First-principles data

We ran DFT-PBEsol on Al1 As1 In1 P1 (Pmm2, No. 25) (-4.5% equibiaxial strain in (001)) and found that its elastic strain energy is 32.24 meV per atom and its mean in-plane stress (negative in compression) is -5.024 GPa. We ran DFT-PBEsol on Ga1 In3 Te4 (I422, No. 97) (+3% biaxial strain in (110), no Poisson relaxation) and found that its elastic strain energy is 10.94 meV per atom and its mean in-plane stress (negative in compression) is 1.825 GPa. We ran GFN1-xTB (tight binding) on α-silicon nitride (P31c, No. 159) (+2% equibiaxial strain in (0001)) and found that its elastic strain energy is 9.734 meV per atom and its mean in-plane stress (negative in compression) is 6.829 GPa. We ran Stillinger-Weber (force field) on S4 Se3 Zn7 (R3m, No. 160) (+1.6% equibiaxial strain in (0001)) and found that its elastic strain energy is 4.467 meV per atom and its mean in-plane stress (negative in compression) is 2.097 GPa. We ran DFT-r2SCAN on As5 Ga5 In1 Sb1 (P3m1, No. 156) (-2.4% equibiaxial strain in (0001)) and found that its elastic strain energy is 14.54 meV per atom and its mean in-plane stress (negative in compression) is -3.963 GPa. We ran PET-OMat-S (machine-learned potential) on orthorhombic lanthanum scandate (Pnma, No. 62) (+3% uniaxial deformation along [001]) and found that its elastic strain energy is 7.780 meV per atom and its longitudinal stress in uniaxial tension (+) or compression (−) is 6.272 GPa. We ran DFT-PBE on ZrAs (zirconium monoarsenide) (Fm-3m, No. 225) (+1% equibiaxial strain in (001)) (remark: doubtful) and found that its elastic strain energy is 3.294 meV per atom. When a sheet of SnSSe (+1.5% uniaxial strain in its plane, at right angles to a shortest lattice vector) is calculated with vdW-DF2, the elastic strain energy is 1.527 meV per atom and the uniaxial stress (tension positive) is 0.700 N/m.